With PET-OMat-S (machine-learned potential), we obtain for HfSi5C3Ge3 (space group P3m1) (remark: without LO-TO splitting) a highest zone-center phonon of 833 cm-1.
With r²SCAN, we obtain for Li2MgPb (space group Fm-3m) (on the lattice of Li2CdPb) (remark: without LO-TO splitting) a highest zone-center phonon of 318 cm-1.